Computed values

| Formula | Symmetry | Method | Remark | d ln M/d ln V | Bulk modulus B [GPa] |
|---|---|---|---|---|---|
| Al₂AuTi₅ | I4/mmm | r2SCAN | - | 2.80 | 119 |
| Cu₂La₂O₅ | P1̄ | r2SCAN | - | 0.36 | 143 |
| TiVSb | Pmmn | r2SCAN | - | 3.78 | 99.3 |
| Al₂FeMn | I4/mmm | r2SCAN | - | 0.92 | 119 |
| Cr2ZrTe4 | C2/m | r²SCAN+rVV10 | - | 0.67 | 54.4 |
| In₂ZnIrBa | P4/mmm | r2SCAN | - | 4.07 | 71.1 |
| Ba2AgIn3 | Cm | r2SCAN | - | -3.43 | 33.6 |
| Ti₃Er₂Si₄ | P4₁2₁2 | r2SCAN | 4f moments left out | 5.04 | 121 |